Computed values

Compound & Symmetry & Method & Remark & Result \\
\hline
Ag2Bi2O2SSe & P4mm, No. 99 & GW (G0W0@r²SCAN) & - & computed smallest direct gap 1.353 eV \\
perfluoronaphthalene (C10F8) & - & HISS & doubtful & hole mass (harmonic mean over directions) 6.228 m_e \\